HSE06 with spin-orbit coupling gives orthorhombic Cs2SrCdBiAs [Pbam, no. 55] a HSE06 VBM valley splitting of 0.000 meV, a HSE06 Rashba fraction of the CBM spin texture of 0.00 % and a Rashba character of the spin texture around the valence band maximum in HSE06 of 0.00 %.
HSE06 with spin-orbit coupling predicts that AuPS4 [P-1] has a HSE06 VBM valley splitting of 0.000 meV, a HSE06 Rashba fraction of the CBM spin texture of 0.00 % and a Rashba character of the spin texture around the valence band maximum in HSE06 of 0.00 %.
HSE06 with spin-orbit coupling gives CO2-III [Cmce] a HSE06 VBM valley splitting of 0.000 meV, a HSE06 Rashba fraction of the CBM spin texture of 0.00 % and a Rashba character of the spin texture around the valence band maximum in HSE06 of 0.00 %.
HSE06 with spin-orbit coupling predicts that triclinic PbYBiZrO6 [P-1, no. 2] has a HSE06 VBM valley splitting of 0.000 meV, a HSE06 Rashba fraction of the CBM spin texture of 0.00 % and a Rashba character of the spin texture around the valence band maximum in HSE06 of 0.00 %.